Compound & Space group & System & Theory & Result \\
\hline
SrNiF6 & R-3m & (01-12) surface, ending in F over 2 F & r²SCAN+U & outer atoms move out from slab middle (F) -0.01 Å \\
(0001)-oriented NiAs-type manganese monoarsenide surface & - & outermost layer a half layer of As, subsurface Mn & DFT (r2SCAN) & outer atoms move out from slab middle (As) -0.02 Å \\
Zr4CO & P2/m & (001) surface, ending in half a plane of O over Zr & DFT (r2SCAN) & outer atoms move out from slab middle (O) -0.17 Å \\
Np & Pnma & (001) surface, ending in Np over Np and Np & DFT (r2SCAN) & outer atoms move out from slab middle (Np) -0.44 Å \\
(100)-oriented TbRuB2 surface & Pnma & outermost layer Ru, subsurface 2 B & DFT (r2SCAN) & outer atoms move out from slab middle (Ru) -0.20 Å \\
ZnTe & F-43m & (100) surface, ending in half a plane of Zn over Te & r²SCAN+rVV10 & outer atoms move out from slab middle (Zn) -1.34 Å \\
(110)-oriented YCu4In surface & F-43m & outermost layer a half layer of Cu, subsurface YCu2In & DFT (r2SCAN) & outer atoms move out from slab middle (Cu) -0.30 Å \\
Ag2Pd(NO2)4 & P21/c & (010) surface, ending in Ag over O (out of NO2), O, NO (out of NO2), N, O and Pd & DFT (r2SCAN) & outer atoms move out from slab middle (Ag) -0.34 Å \\